1. TiSi<sub>2</sub>(111) [Fddd] contact to trigonal Si<sub>3</sub>N<sub>4</sub>(10-10): r²SCAN+rVV10 with HSE06 band edges (remark: this method failed a lab check: a barrier's change between two metals on one substrate) electron barrier 3.59 eV, hole barrier 2.55 eV
2. Si(111) with a ScSi overlayer, with interfacial S: r²SCAN with HSE06 band edges (remark: this method failed its lab check) electron barrier 0.48 eV, hole barrier 0.64 eV
3. Au(111)/BiOCl(001): r²SCAN+rVV10 with HSE06 band edges electron barrier 0.37 eV
4. Pb(111)/BeO(10−10): r²SCAN+rVV10 with HSE06 band edges electron barrier 4.79 eV
5. PtPb4 on BeTe(110): r²SCAN with HSE06 band edges (remark: this method failed its lab check) electron barrier 1.63 eV, hole barrier 0.78 eV
6. cubic HoTe(100) contact to tetragonal Ga<sub>2</sub>Te<sub>5</sub>(121): r²SCAN+rVV10 with HSE06 band edges (remark: this method failed a lab check: a barrier's change between two metals on one substrate; 4f levels left out) electron barrier 0.51 eV, hole barrier 0.99 eV
7. cubic LaZn(110) contact to tetragonal PbTiO<sub>3</sub>(100): r²SCAN+rVV10 with HSE06 band edges (remark: this method failed a lab check: a barrier's change between two metals on one substrate) electron barrier 0.21 eV, hole barrier 2.65 eV
8. hexagonal Ho(10-10) contact to orthorhombic perovskite BaTiO<sub>3</sub>(100): r²SCAN+rVV10 with HSE06 band edges (remark: this method failed a lab check: a barrier's change between two metals on one substrate; 4f levels left out) electron barrier 0.12 eV, hole barrier 3.39 eV
9. SiGe(110) with a ZrPt<sub>3</sub> overlayer: r²SCAN with HSE06 band edges (remark: this method failed its lab check) electron barrier 0.73 eV, hole barrier 0.31 eV
10. cubic PrH<sub>2</sub>(110) contact to hexagonal CaP(10-10): r²SCAN+rVV10 with HSE06 band edges (remark: this method failed a lab check: a barrier's change between two metals on one substrate; 4f levels left out) electron barrier 0.10 eV, hole barrier 0.92 eV
11. amorphous Si<sub>0.8</sub>Al<sub>0.2</sub>O<sub>1.63</sub>N<sub>0.18</sub> on GaN: r²SCAN with hybrid band edges (remark: a learned potential made the glass; this method failed a lab check: barrier for electrons) electron barrier 3.988 eV
12. hexagonal Hf(0001) contact to layered perovskite Ca<sub>3</sub>Ti<sub>2</sub>O<sub>7</sub>(100): r²SCAN+rVV10 with HSE06 band edges (remark: this method failed a lab check: a barrier's change between two metals on one substrate) electron barrier 0.18 eV, hole barrier 3.86 eV
13. O-terminated diamond(111) with a FeAs overlayer: r²SCAN with HSE06 band edges (remark: this method failed its lab check) electron barrier 4.11 eV, hole barrier 1.18 eV
14. Nb2AlC on GaAs(110): r²SCAN with HSE06 band edges (remark: this method failed its lab check) electron barrier 0.28 eV, hole barrier 0.94 eV
15. B1 NdSb(100) contact to cubic BaZrO<sub>3</sub>(100): r²SCAN+rVV10 with HSE06 band edges (remark: this method failed a lab check: a barrier's change between two metals on one substrate; 4f levels left out) electron barrier 0.72 eV, hole barrier 3.96 eV
16. rhombohedral As(0001) contact to cubic GaAs(110): r²SCAN+rVV10 with HSE06 band edges (remark: this method failed a lab check: a barrier's change between two metals on one substrate) electron barrier 0.61 eV, hole barrier 0.70 eV
17. amorphous Si<sub>0.9</sub>Zr<sub>0.1</sub>O<sub>2</sub> on 1L WS<sub>2</sub>: r²SCAN with hybrid band edges (remark: a learned potential made the glass; this method failed its lab check) electron barrier 2.799 eV, hole barrier 4.501 eV
18. CdTe(001) with a Sm overlayer: r²SCAN with HSE06 band edges (remark: this method failed a lab check: a barrier's change between two contacts on one III–V crystal; this method failed a lab check: a barrier's change between two nitrides or other such compounds on Si or Ge; 4f levels left out) electron barrier -0.20 eV, hole barrier 1.44 eV
19. SiGe(110) with a V<sub>3</sub>Si overlayer: r²SCAN with HSE06 band edges electron barrier 0.59 eV, hole barrier 0.44 eV
20. hexagonal LaZn<sub>5</sub>(10-10) contact to chalcopyrite CuAlTe<sub>2</sub>(001): r²SCAN+rVV10 with HSE06 band edges (remark: this method failed a lab check: a barrier's change between two metals on one substrate) electron barrier 1.49 eV, hole barrier 0.62 eV
21. face-centered cubic Pt(111) contact to rhombohedral MoS<sub>2</sub>(0001): r²SCAN+rVV10 with HSE06 band edges (remark: this method failed a lab check: a barrier's change between two metals on one substrate) electron barrier 0.80 eV, hole barrier 0.62 eV [measured: Pt on MoS2: Schottky barrier for electrons = 230 meV (few-layer, n-type, at flatband voltage, approximate, temperature-dependent transistor measurements)]
22. hexagonal Ta<sub>2</sub>GaC(0001) contact to trigonal GaPO<sub>4</sub>(0001): r²SCAN+rVV10 with HSE06 band edges (remark: this method failed a lab check: a barrier's change between two metals on one substrate) electron barrier 1.80 eV, hole barrier 4.91 eV
23. GaP(110) with a PdSi overlayer: r²SCAN with HSE06 band edges (remark: this method failed a lab check: a barrier's change between two contacts on one III–V crystal; this method failed a lab check: a barrier's change between two nitrides or other such compounds on Si or Ge) electron barrier 1.38 eV, hole barrier 0.85 eV
24. CdSe(10-10) with an YS overlayer: r²SCAN with HSE06 band edges (remark: this method failed its lab check) electron barrier -0.28 eV, hole barrier 1.70 eV